{"formula": "Zr2W3B3", "sg": "P21/m", "xc": "DFT (r2SCAN)", "volume per atom [Å3/atom]": 13.1}